Calculated properties

With r2SCAN, we obtain for ruthenium at the tin position (Ru_Sn) in fluorite-type PtSn₂ (1/16 substitution) a density of states within about 0.4 eV of the Fermi level of 0.423 states/eV per atom.
Calculations on the (110) surface of CoCu₃Al₄ in P4/mmm, tetragonal (10.3 Å thick) with MACE-MPA-0 (machine-learned potential) yield a surface energy of 1.2 J/m².
With HSE06, we obtain for V substituting for Ta (4-fold site) in Ta10Ge5Si in F222 (1 in 20) a substitution energy of -0.1 eV.
Calculations on the (100) surface of Li₃NbO₄ (lithium orthoniobate) in I4/mmm, tetragonal (4.1 Å thick) with HSE06 yield a computed band gap of 5.2 eV.
Calculations on Sc₄Ru₃Fe in I4/mmm, tetragonal with PBEsol yield a bulk modulus of 135 GPa.
With r2SCAN, we obtain for the (110) surface of NbRu₃Ge₂ in P4/mmm, tetragonal (8.5 Å thick) a work function of 4.5 eV.
Calculations on neutral rhodium on the gold site (Rh_Au) (14-fold site) in Ca₄RhAu₃ in R-3m, rhombohedral (simulation box of 32 atoms) with PBEsol yield a density of states within about 0.4 eV of the Fermi level of 0.442 states/eV per atom.
With HSE06, we obtain for a neutral vacancy on the aluminum sublattice (V_Al) in NaTl₂AlF₆ in Fm-3m, cubic (simulation box of 40 atoms) (remark: doubtful: the result may have an error that comes from the set-up or the analysis) a largest spin moment on one atom of 0.245 μB.
With PBEsol, we obtain for the (11-20) surface of GeS (germanium monosulfide) in R3m, rhombohedral (9.4 Å thick) a surface energy of 0.4 J/m².
With LDA, we obtain for the neutral boron self-interstitial (Bᵢ) in MgB in R-3m, rhombohedral (52-site supercell, μ_B at the B-rich limit) (remark: doubtful: it includes the strain energy of another functional's geometry) a formation energy of 1.8 eV.
Calculations on a neutral vacancy on the oxygen sublattice (V_O) (next to 2 Ge and 1 Ti) in TiGeO₄ in Pmc2₁, orthorhombic (simulation box of 24 atoms) with HSE06 yield a computed widest gap near the Fermi level of 3.152 eV and a computed gap between filled and empty levels of 3.152 eV.
With LDA, we obtain for antimony at the sulfur position (Sb_S) in Al₂SSe₂ in I4₁md, tetragonal (1/6 substitution) (remark: doubtful: it includes the strain energy of another functional's geometry) a substitution energy of 2.7 eV.